DFT results

Ti10Ga3Sb3 (P-62m, #189) was studied in r²SCAN, where its mass per unit volume equals 6.23 g/cm3, its energy relative to the most stable decomposition products equals 48 meV/atom, its cohesive energy of the solid equals 4.48 eV atom⁻¹ and its electronic density of states at the Fermi level N(EF) equals 0.61 per eV per atom. Y6FeSb2 (P-62m, #189) was studied in r²SCAN, where its mass per unit volume equals 5.58 g/cm3, its energy relative to the most stable decomposition products equals 20 meV/atom, its cohesive energy of the solid equals 4.47 eV atom⁻¹ and its electronic density of states at the Fermi level N(EF) equals 0.63 per eV per atom. CsLiSO3·2H2O (Cm) was studied in r2SCAN+rVV10, where its mass per unit volume equals 2.87 g/cm3, its energy relative to the most stable decomposition products equals 45 meV/atom and its cohesive energy of the solid equals 3.93 eV atom⁻¹. Within r²SCAN, Mg2TeO5 (C2/c, #15) is found to have a mass per unit volume of 4.80 g/cm3, an energy relative to the most stable decomposition products of 10 meV/atom and a cohesive energy of the solid of 4.60 eV atom⁻¹.